First-principles data

Within hybrid DFT (HSE06), a 2D sheet of BP (boron phosphide) (P6_3/mmc, #194) (2 ML) is found to have an E_vac − E_CBM of 4.69 eV.